Calculated properties

Compound & Symmetry & System & Functional & Remark & Result \\
\hline
rhombohedral Bi2Te3 & R-3m & interstitial Ta & DD-RSH-CAM & a lower state may be missing; a charge may not be stable; a further charge may be stable; this method missed its lab check & q_max (stable charge states) 4 e \\
MgZnO2 & Pmc21 & Ag on Zn's site, an ordered alloy & DD-RSH-CAM & this method missed its lab check & q_max (stable charge states) 1 e; lowest thermodynamically stable charge state -1 e \\
ordered In0.5Al0.5P & P-4m2, tetragonal & Si at an interstitial site (Si_i) & r2SCAN with HSE06 band edges & a lower state may be missing; the guest may have taken a host atom's site; a charge may not be stable & q_max (stable charge states) 4 e \\
trigonal lithium niobate & - & K-for-Nb substitution (KNb) & DFT-HSE06 & - & q_max (stable charge states) 4 e; lowest thermodynamically stable charge state -4 e \\
anatase (titanium dioxide) & - & Ca-for-Ti substitution (CaTi) & r2SCAN with HSE06 band edges & a further charge may be stable & q_max (stable charge states) 0.00 e \\
polar orthorhombic hafnia & Pca2_1, orthorhombic & Ar at an interstitial site (Ar_i) & r2SCAN with HSE06 band edges & the carriers may be the host's own; a lower state may be missing; a charge may not be stable; the guest may have taken a host atom's site; a further charge may be stable & q_max (stable charge states) 3 e \\
rhombohedral BTO & - & Nb-for-Ba substitution (NbBa) & r2SCAN with HSE06 band edges & a further charge may be stable & q_max (stable charge states) 3 e \\
ordered Mg0.75Cd0.25Te & P-43m, cubic & Be-for-Mg substitution (BeMg), alloy with ordered site occupancies & DD-RSH-CAM & a charge may not be stable; a further charge may be stable & q_max (stable charge states) 2 e; lowest thermodynamically stable charge state 0.00 e \\